First-principles data

compound  space group  case  functional  remark  result
Pb3Sn intermetallic  P-4m2, No. 115  (112) slab  r2SCAN+rVV10  -  workfunction 3.87 eV
β-sodium metagallate  -  (100) slab, atoms: as cut  r2SCAN+rVV10  -  semi-local DFT ionization potential (IP) 6.62 eV; electron affinity (semilocal DFT) 3.10 eV
SmNiSb2 (samarium nickel antimonide)  P4/nmm, No. 129  -  r²SCAN  4f moments left out  total magnetic moment per atom 0.00 μ_B/atom
La2Ni intermetallic  Pnma, No. 62  (010) slab, non-spin-polarized  r²SCAN  -  workfunction 2.71 eV